Calculated properties

| formula | space group | case | experimental value | method | remark | result |
|---|---|---|---|---|---|---|
| Au₄HfScSi₂ | Amm2 | -1.6% equibiaxial strain in (001) | - | r2SCAN | - | density of states N(E) averaged over approximately EF ± 0.2 eV 0.245 states/eV per atom; strain energy 7.258 meV/atom; half-trace of the in-plane stress tensor (compression negative) -4.224 GPa |
| CaAgSe2 | P4/mmm | - | - | r2SCAN | - | density of states N(E) averaged over approximately EF ± 0.2 eV 0.372 states/eV per atom; mean carrier speed at the Fermi energy 6.170 10⁵ m/s |
| Ta2MnS2Se4 | P3m1 | - | - | r2SCAN+rVV10 | doubtful: the cells may be in different spin or electronic states, so their differences needn't come from the stated change | density of states N(E) averaged over approximately EF ± 0.2 eV 0.365 states/eV per atom; spin polarization near the Fermi level -7.91 % |
| CoSrZn₃ | Pm-3m | under 15 GPa | - | LDA | - | density of states N(E) averaged over approximately EF ± 0.2 eV 0.408 states/eV per atom |
| triiron aluminide | I4/mmm | FM state | Fe3Al (Fm-3m): ordered moment = 2.14 μB (for Fe, Fe I site) | r2SCAN | - | density of states N(E) averaged over approximately EF ± 0.2 eV 0.766 states/eV per atom; spin polarization near the Fermi level -50.15 %; maximum local spin moment 2.553 Bohr magnetons |
| Ru2RhNi2Ga5 | R-3m | - | - | rSCAN | - | density of states N(E) averaged over approximately EF ± 0.2 eV 0.388 states/eV per atom |
| TaNb3AsP3 | Cm | at 10 GPa | - | optB88-vdW | - | density of states N(E) averaged over approximately EF ± 0.2 eV 0.137 states/eV per atom |
| AuNi₂Ti | P4/mmm | - | - | LDA | - | density of states N(E) averaged over approximately EF ± 0.2 eV 1.457 states/eV per atom; mean carrier speed at the Fermi energy 1.621 10⁵ m/s |